| Crystal | Symmetry | Case | Functional | Remark | Result |
|---|---|---|---|---|---|
| As₂S₂Se | R3m, #160 | - | r²SCAN+D3(BJ) | - | average electron effective mass 0.22 m0 |
| C₈H₈I₄ | P2₁/c, #14 | - | rVV10 | - | average electron effective mass 1.77 m0 |
| Sc2SbSe | R-3m | - | PBEsol | without LO-TO splitting | ω_max(Γ) 244 cm^-1 |
| Sr₂IrPt₃In₄ | P4̄m2, #115 | under 1.5 GPa | PBEsol | - | mean atomic volume 22.1 Å3/atom |
| CaYSe₂ | R3̄m, #166 | +4.5% biaxial strain in (0001), no Poisson relaxation | r2SCAN | - | electronic DOS in a window of about ±0.2 eV centered on the Fermi energy 0.436 states/eV per atom; ⟨vF⟩ 5.522 10⁵ m/s; total energy per atom referenced to zero strain 42.89 meV/atom; direction-averaged in-plane stress σip (positive for tension) 5.659 GPa |
| CsNiBr₃ (cesium nickel bromide) | P6₃/mmc, #194 | - | r2SCAN | - | formation enthalpy -1.39 eV/atom |
| Sr6N2BiP | Fm-3m | - | r2SCAN | - | formation enthalpy -1.03 eV/atom |
| C6H6AlIO2 | P-1 | - | r2SCAN | - | relative permittivity εr (electronic contribution, averaged over directions) 3.058; zero-frequency electronic refractive index (directional average) 1.749 |
| MgCo₂Zn₃Si₂ | P3m1, #156 | with the lattice vectors of MgRh₂Zn₃Si₂ | PBEsol | - | electronic DOS in a window of about ±0.2 eV centered on the Fermi energy 0.363 states/eV per atom |
| Be4MgTe5 | I-4m2 | - | r2SCAN | - | formation enthalpy -0.55 eV/atom |
| SrSn₂Te₃ | P3̄m1, #164 | - | OFR2 | - | direction-averaged hole mass mh (harmonic mean) 0.167 m0 |
| CuAgAl₂Te₄ | P1, #1 | - | LDA | - | mean atomic volume 28.2 Å3/atom |